MACE-MPA-0 (machine-learned potential) run on In4GaAl2As7 in R3m, neutral As-on-In antisite (site 2 of 4), 42-atom cell, from the pure elements finished: defect formation enthalpy ΔH_f = 1.36 eV
PET-MAD-S 1.6 (machine-learned potential) run on tetragonal W-Pd-In compound WPd12In3 in P4/mmm, neutral vacant Pd site (site 5 of 5), 32-atom cell, μ_i = μ_i(pure element) finished: defect formation enthalpy ΔH_f = 1.17 eV
AM05 run on tetragonal barium magnesium phosphide BaMg2P2 in I4/mmm, neutral vacant Mg site, 45-atom cell, μ_i = μ_i(pure element) (remark: doubtful: it includes the strain energy of another functional's geometry) finished: defect formation enthalpy ΔH_f = 3.03 eV
PET-OMAD-S (machine-learned potential) run on monoclinic ordered InP0.4As0.2Sb0.4 in Cm, neutral In-on-P antisite defect, 30-atom cell, μ_i = μ_i(pure element) finished: defect formation enthalpy ΔH_f = 1.85 eV
hybrid DFT (HSE06) run on orthorhombic Br3ClPdTl2 in Amm2, neutral vacant Br site (site 2 of 2), 28-atom cell, μ_i = μ_i(pure element) (remark: doubtful: it includes the strain energy of another functional's geometry) finished: defect formation enthalpy ΔH_f = 1.71 eV
r2SCAN+SOC run on Ta5NbRh2 in P-4m2, neutral Ta vacancy (site 1 of 2), 32-atom cell, from the pure elements (remark: doubtful: it includes the strain energy of another functional's geometry) finished: defect formation enthalpy ΔH_f = 3.42 eV
DFT (PBEsol) run on tetragonal Mg-Pt-Au compound Mg3Pt2Au in P4/mmm, neutral vacant Au site, 54-atom cell, μ_i = μ_i(pure element) (remark: doubtful) finished: defect formation enthalpy ΔH_f = 1.11 eV
hybrid DFT (HSE06) run on orthorhombic Ag2BiCs4P in Amm2, neutral Cs interstitial, 32-atom cell, μ_i = μ_i(pure element) (remark: doubtful: it includes the strain energy of another functional's geometry) finished: defect formation enthalpy ΔH_f = 2.32 eV
MACE-MPA-0 (machine-learned potential) run on tetragonal Mn-Co-Ni compound Mn4Co5Ni in P4/mmm, neutral vacant Ni site, 40-atom cell, μ_i = μ_i(pure element) finished: defect formation enthalpy ΔH_f = 0.92 eV
BEEF-vdW run on rhombohedral tin germanide SnGe11 in R3, neutral vacant Ge site (site 4 of 7), supercell of 48 atoms, under tin-rich conditions (remark: doubtful: it includes the strain energy of another functional's geometry) finished: defect formation enthalpy ΔH_f = 1.41 eV
r2SCAN+D3(BJ)-ATM run on In3Se2 in R-3m, neutral Se-on-In antisite (next to 3 In and 3 Se), 35-atom cell, In-rich (remark: doubtful: it includes the strain energy of another functional's geometry) finished: defect formation enthalpy ΔH_f = 1.47 eV
rVV10 run on cubic Ru-Sn compound RuSn in Pm-3m, neutral vacant Ru site, supercell of 32 atoms, under tin-rich conditions (remark: doubtful: it includes the strain energy of another functional's geometry) finished: defect formation enthalpy ΔH_f = 0.08 eV
WC run on tetragonal Sr-Ga-Al compound SrGa2Al6 in P4/mmm, neutral Al-on-Ga antisite defect, 36-atom cell, μ_i = μ_i(pure element) (remark: doubtful: it includes the strain energy of another functional's geometry) finished: defect formation enthalpy ΔH_f = 0.45 eV
vdW-DF3-opt2 run on hexagonal magnesium iridium palladium germanide Mg4IrPdGe2 in P-6m2, neutral vacant Pd site, 32-atom cell, μ_i = μ_i(pure element) (remark: doubtful: it includes the strain energy of another functional's geometry) finished: defect formation enthalpy ΔH_f = 2.58 eV
hybrid DFT (HSE06) run on monoclinic Ba2GeO2Te2 in P21/m, neutral vacant Ge site, 28-atom cell, μ_i = μ_i(pure element) (remark: doubtful: it includes the strain energy of another functional's geometry) finished: defect formation enthalpy ΔH_f = 4.74 eV
DFT (PBEsol) run on orthorhombic niobium ruthenium aluminum carbide Nb8RuAl3C4 in Imm2, neutral vacant C site (site 2 of 2), 32-atom cell, μ_i = μ_i(pure element) finished: defect formation enthalpy ΔH_f = 2.71 eV
DFT (r2SCAN) run on hexagonal strontium nickel copper phosphide Sr2NiCuP2 in P-6m2, neutral vacant P site (next to 3 Cu), 24-atom cell, μ_i = μ_i(pure element) finished: defect formation enthalpy ΔH_f = 3.48 eV
optB88-vdW run on orthorhombic Ca-Ag compound CaAg2 in Imma, neutral vacant Ca site, supercell of 24 atoms, under silver-rich conditions (remark: doubtful: it includes the strain energy of another functional's geometry) finished: defect formation enthalpy ΔH_f = 1.81 eV
MACE-MPA-0+D3(BJ) (machine-learned potential) run on monoclinic O8SiTi3 in Pm, neutral Si-on-Ti antisite defect (site 1 of 3), 24-atom cell, μ_i = μ_i(pure element) finished: defect formation enthalpy ΔH_f = 0.87 eV
rev-vdW-DF2 run on monoclinic ordered WS0.25Te1.75 in Cm, neutral S interstitial, 24-atom cell, μ_i = μ_i(pure element) (remark: doubtful: it includes the strain energy of another functional's geometry) finished: defect formation enthalpy ΔH_f = 1.29 eV
MS-PBEl run on monoclinic Ag2GeTe3 in Cm, neutral Ag interstitial, 30-atom cell, μ_i = μ_i(pure element) (remark: doubtful: it includes the strain energy of another functional's geometry) finished: defect formation enthalpy ΔH_f = 0.45 eV
DFT (r2SCAN) run on monoclinic ordered GeSe0.25Te0.75 in Cm, neutral Se-on-Te antisite defect (site 1 of 2), 24-atom cell, μ_i = μ_i(pure element) finished: defect formation enthalpy ΔH_f = -0.18 eV
DFT (r2SCAN) run on tetragonal Mo-Fe-Ir compound MoFeIr6 in P4/mmm, neutral vacant Fe site, 32-atom cell, μ_i = μ_i(pure element) (remark: not the ground state) finished: defect formation enthalpy ΔH_f = 2.24 eV
r2SCAN+rVV10 run on trigonal zirconium tungsten molybdenum sulfide ZrWMo2S8 in P3m1, neutral vacant S site (site 4 of 8), 36-atom cell, μ_i = μ_i(pure element) finished: defect formation enthalpy ΔH_f = 3.58 eV
PET-OMat-S (machine-learned potential) run on trigonal V-Mo compound V2Mo7 in P-3m1, neutral N in an interstitial position, supercell of 36 atoms, under molybdenum-rich conditions finished: defect formation enthalpy ΔH_f = -0.30 eV
r2SCAN+D3(BJ) run on monoclinic rubidium titanium oxide Rb2Ti6O13 in C2/m, neutral vacant O site (site 6 of 7), 42-atom cell, μ_i = μ_i(pure element) (remark: doubtful: it includes the strain energy of another functional's geometry) finished: defect formation enthalpy ΔH_f = 5.83 eV
PET-OMat-S (machine-learned potential) run on LiTl2TiCl6 in R-3, neutral Ti vacancy, 40-atom cell, from the pure elements finished: defect formation enthalpy ΔH_f = 2.40 eV
hybrid DFT (HSE06) run on Nb2WMoSi8 in Cmm2, neutral W-on-Si antisite (next to 1 Mo, 4 Nb and 5 Si), 36-atom cell, from the pure elements (remark: doubtful: it includes the strain energy of another functional's geometry) finished: defect formation enthalpy ΔH_f = 2.92 eV
DFT (r2SCAN) run on Ca4GeSe5 in I4, neutral Ge-on-Ca antisite, 30-atom cell, from the pure elements finished: defect formation enthalpy ΔH_f = 4.55 eV
DFT (r2SCAN) run on tetragonal ordered Zr0.5Ti0.5Pd7 in P4/mmm, neutral vacant Pd site (site 3 of 5), 32-atom cell, μ_i = μ_i(pure element) finished: defect formation enthalpy ΔH_f = 1.66 eV
r2SCAN+D3(BJ) run on trigonal S4Se4VW3 in P3m1, neutral vacant S site (site 1 of 4), 36-atom cell, μ_i = μ_i(pure element) finished: defect formation enthalpy ΔH_f = 3.74 eV
DFT (PBEsol) run on trigonal Pb3S4Se2Sn3 in P3m1, neutral Pb-on-Se antisite defect (next to 6 Sn), 36-atom cell, μ_i = μ_i(pure element) finished: defect formation enthalpy ΔH_f = 2.41 eV